Calculated properties

optB88-vdW//r2SCAN+rVV10 run on amorphous Al₂O₃ surface bearing 7.2 OH groups per nm², reaction [C2H5O]* + MoOCl4 → Cl* + [C2H5O]MoOCl3 at a full inhibitor layer of ethanol (bound by EtOH + OH* → C2H5O* + H2O; 5.4 per nm²), less one molecule per cell,, 1.11 nm² cell (remark: not checked against measurements; one patch of a glass that a learned potential made; the slab has a lower form) finished: overall energy change of reaction from isolated reactants to isolated products = 0.55 eV
optB88-vdW//rev-vdW-DF2 run on Ti(HF)(NH)F₂* dissociation into Ti(NH)F₂* and HF* on the N/Ti-terminated TiN(100) surface (remark: the same calculation in rev-vdW-DF2 missed its lab check; freeing the products takes more than this barrier; no saddle, as the path falls straight to the products; a reactant or product has no intact minimum) finished: energy of the highest point on the proposed path relative to the adsorbed reactant = 0.12 eV
PBEsol ΔSCF on r2SCAN+rVV10 geometries run on (0001) surface of β-Si₃N₄ with NH₂ and NH coverages of 6.0 and 6.0 nm⁻², Cl atom (bonded to Si; Cl-Si 2.28 Å; one of 2 alike) of intact adsorbed Si2Cl6, coverage 0.67 per nm² (remark: not checked against measurements) finished: Cl 2p3/2 binding energy minus that of Cl bonded to Si in gaseous Si₂Cl₆ = -4.06 eV
DFT-r2SCAN run on reduced-density amorphous InGaZnO₄ (ρ = 5.53 g cm⁻³), O atom (bonded to 3 Ga; 3.48 Å from the defect) at interstitial H (charge -1; as a hydroxyl; nearest metals In at 2.6 Å, Ga at 2.6 Å, Ga at 3.1 Å, In at 3.3 Å and Ga at 3.4 Å) (remark: such values missed their lab check; a learned potential made the glass; metals trap two of the electrons, and in HSE06 such forms are almost never as stable as charge +1) finished: C_Q(¹⁷O) = 4.52 MHz, EFG tensor asymmetry = 0.23
r2SCAN+rVV10 run on MgCl₂ (10-14), reaction Mg* + Cl* + NH3(g) → Mg(NH2)* + HCl(g) at a top Mg atom (originally bonded to 5 Cl), 1.56 nm² cell (remark: not checked against measurements) finished: reaction energy of the ligand's uptake = 1.00 eV
HSE06 on r2SCAN geometries run on InP (space group F-43m, No. 216), Zr on In's site at the antiphase boundary on (110), after sliding sideways from the ideal structure, charge +1 (remark: not checked against measurements; the reference site may not be converged) finished: segregation energy at the site closest to the fault plane (negative = bound) = 0.849 eV, E_seg at the most stable site near the fault, negative for binding = -0.015 eV
rev-vdW-DF2 run on Au adatom on freestanding monolayer β-antimonene (remark: depends on the cell's size; not checked against measurements) finished: formation enthalpy of the neutral defect with respect to fcc Au = 1.37 eV
DFT-r2SCAN run on amorphous gallium zinc oxide with an atomic Ga:Zn ratio of 1:1, O atom (bonded to 2 Ga and 1 Zn; 2.84 Å from the defect) at an O vacancy holding one H (charge -1; as H on metal; the missing O was bonded to 3 Ga; nearest metals Ga at 1.8 Å, Ga at 1.9 Å, Ga at 2.3 Å, Zn at 3.1 Å and Zn at 3.2 Å) (remark: not checked against measurements; a learned potential made the glass; metals trap two of the electrons, and in HSE06 such forms are almost never as stable as charge +1; without the cell's charged background, about 0.2 eV higher per unit of positive charge; with the core hole its sign may differ) finished: ΔE_B(O 1s, initial state) with respect to the pristine-film O average = 0.26 eV, defect-induced initial-state shift in the O 1s binding energy of the same atom = -0.02 eV
DFT-r2SCAN run on LaSi₂ (space group I4₁/amd, No. 141), lanthanum self-interstitial, in an open site, not as a dumbbell, lowest such form found finished: relaxation volume in a 96-site supercell = 39.4 Å^3, net atomic charge of interstitial La from Bader analysis = 0.82 e
RPBE + Boltzmann transport run on LuIr₃B₂ (space group P6/mmm, No. 191) (remark: the same calculation in r2SCAN missed its lab check; the phonons aren't converged; the lattice has imaginary phonons at 295 K in one or more functionals; the mean free path is too short for Boltzmann transport to be reliable) finished: ρ_ph along the a axis at 373 K = 148 μΩ·cm, ρ_ph along the c axis at 373 K = 36.0 μΩ·cm, direction-averaged phonon-limited resistivity at 373 K = 72.6 μΩ·cm
DFT-r2SCAN run on amorphous indium gallium oxide with an atomic In:Ga ratio of 1:5, O atom (bonded to 3 Ga; 3.25 Å from the defect) at an O vacancy holding two H (charge 0; as two H on metals; the missing O was bonded to 3 Ga; nearest metals Ga at 2.0 Å, Ga at 2.0 Å, Ga at 2.5 Å, Ga at 3.2 Å and Ga at 3.6 Å) (remark: such values missed their lab check; a learned potential made the glass) finished: C_Q(¹⁷O) = 4.01 MHz, EFG tensor asymmetry = 0.39
ωB97M-V/SMD//B3LYP-D4 run on the second transition state in the aqueous cleavage of the Si-C bond of Si(OH)3-CH=CH2 (a cluster model of a low-k film, as made or after a plasma) by F⁻, 3 further explicit waters, etchant at 1 mol/L, associative path; at this point: Si-C breaks and 2 H transfers finished: Wiberg bond index (WBI) for the Si-C bond to the departing group = 0.20, IAO charge on the central Si atom = 1.92 e, IAO charge on the leaving C = -0.62 e
DFT (LDA) run on Pca2_1 HfO₂:(Y,Gd) with 6.25% Y and 6.25% Gd on the cation sublattice and 3.12% charge-compensating V_O on the O sublattice, stress-free, one quasi-random Hf28Y2Gd2O62 cell finished: average low-frequency dielectric constant at constant strain = 22.8, low-frequency dielectric constant along [100], the long axis, at constant strain = 19.9, ε_22(0), electronic plus ionic, at fixed strain = 22.9, static dielectric constant parallel to the polarization axis c at constant strain = 25.7
r2SCAN+rVV10//rev-vdW-DF2 run on TiSi (space group Pnma, No. 62), (101) face, outer planes as cut: TiSi/Ti/Ti/TiSi at depths of 0.0/1.0/1.4/2.4 Å, axes: 6.5 × 3.6 × 5.0 Å (remark: not checked against measurements) finished: specific surface energy (at mid-range chemical potentials) = 3.07 J/m2
B2GP-PLYP-D3(BJ)//ωB97X-D3(BJ) run on the gas-phase dissociation GaMe2(OSiMe3) → GaMe(OSiMe3) + CH3 (remark: not checked against measurements) finished: bond dissociation energy D_0 = 3.13 eV
rev-vdW-DF2 run on Al(Me-amd)I2/IrAl(110) (Al/Ir termination), Me-amd: N,N'-dimethylacetamidinate (remark: this method missed its lab check on binding energies; an adsorbate has partly split; some starts fell apart, so it may be short-lived) finished: ΔG_ads (harmonic approximation, 200 °C, 10 Pa) = -0.86 eV, ΔG_ads (harmonic approximation, 300 °C, 10 Pa) = -0.51 eV, ΔG_ads (harmonic approximation, 400 °C, 10 Pa) = -0.16 eV
harmonic transition-state theory on r2SCAN+rVV10//rev-vdW-DF2 run on Langmuir–Hinshelwood reaction between C₆H₆* and O* giving cyclo[CCHCHCHCHCH]* and OH* on Ir(211) (remark: the same calculation in rev-vdW-DF2 missed its lab check on barriers) finished: 200 °C forward rate constant per site at unit coverages, log10(k/s⁻¹) = -4.2, 300 °C forward rate constant per site at unit coverages, log10(k/s⁻¹) = -1.1, 400 °C forward rate constant per site at unit coverages, log10(k/s⁻¹) = 1.0, log10 of the reverse rate coefficient in s⁻¹ per surface site at 300 °C, for unit coverages of the reacting species = 0.3
DFT-HSE06 run on S-on-W substitutional defect in unsupported monolayer 2H-WS₂ subjected to 2% equibiaxial compression finished: preferred charge state when the Fermi level lies at the middle of the band gap = 0.00 e, highest accessible stable charge state q = 1 e, most negative stable charge state = -1 e
harmonic transition-state theory on r2SCAN+rVV10//rev-vdW-DF2 run on the reaction MoO2(CH3)Br* → MoO2Br* + CH3* on Mo(321) (remark: the same calculation in rev-vdW-DF2 missed its lab check on barriers; further bonds break past the saddle) finished: log10(k_1/s⁻¹), forward step, T = 200 °C = 9.8, log10(k_1/s⁻¹), forward step, T = 300 °C = 10.3, log10(k_1/s⁻¹), forward step, T = 400 °C = 10.7, log10 of the reverse rate coefficient in s⁻¹ per surface site at 300 °C, for unit coverages of the reacting species = 3.5
LAK on r2SCAN geometries run on amorphous 2:1:1 indium-gallium-zinc oxide, Ga atom (with a share of the trapped electrons; neighbours O at 1.84, 1.98 and 2.01 Å; nearest metal Zn at 2.45 Å; 1.68 Å from the defect) at an O vacancy (charge 0; the missing O was bonded to 1 In, 1 Ga and 1 Zn; nearest metals Zn at 1.5 Å, Ga at 1.7 Å, In at 2.1 Å, Ga at 2.9 Å and Zn at 3.5 Å) (remark: such values missed their lab check; a learned potential made the glass) finished: C_Q (e²qQ/h) of ⁷¹Ga = -27.6 MHz, EFG tensor asymmetry = 0.48
HISS run on an O vacancy with added N near the interface of amorphous SiO2 on amorphous InGaZnO4 (model 2), 1.7 Å into the amorphous SiO2 from interface 1 (remark: one site in one model; the same calculation in HSE06 missed its lab check) finished: trap energy E_T − E_V for the +2/+1 transition, with respect to the a-InGaZnO₄ valence band = 1.39 eV, trap energy E_T − E_V for the +1/0 transition, with respect to the a-InGaZnO₄ valence band = 1.72 eV, trap energy E_T − E_V for the 0/-1 transition, with respect to the a-InGaZnO₄ valence band = 3.16 eV
r2SCAN+rVV10 run on monoclinic P21/c Hf₀.₅Zr₀.₅O₂ doped with 3.12% Ti on the cation sites, stress-free, one quasi-random Zr16Hf15TiO64 cell (remark: not checked against measurements) finished: smallest pseudocubic lattice constant = 5.100 angstrom, pseudocubic lattice parameter b_pc, with a_pc ≤ b_pc ≤ c_pc = 5.199 angstrom, longest edge of the pseudocubic cell = 5.270 angstrom
LAK on r2SCAN geometries run on amorphous In-Ga-Zn oxide (In:Ga:Zn = 10:1:1), O atom (bonded to 4 In; 3.43 Å from the defect) at an O vacancy (charge +2; the missing O was bonded to 3 In and 1 Zn; nearest metals Zn at 2.3 Å, In at 2.3 Å, In at 2.4 Å, In at 2.7 Å and Zn at 3.1 Å) (remark: such values missed their lab check; a learned potential made the glass; the sign means little, as η is near 1) finished: C_Q(¹⁷O) = 1.55 MHz
r2SCAN+rVV10 on rescaled rev-vdW-DF2 geometries run on Sc-terminated ScSi(010) slab with B substituted at one Sc site 2.6 Å below the surface, axes c < a < b, B relaxes off the site (remark: the same calculation in rev-vdW-DF2 missed its lab check on pure metals; metastable, as a structure with a displaced host atom lies over 1 eV lower) finished: formation energy of substitutional B at the Sc site relative to BH₃(g) − 3/2 H₂(g) and Sc(s) = 3.48 eV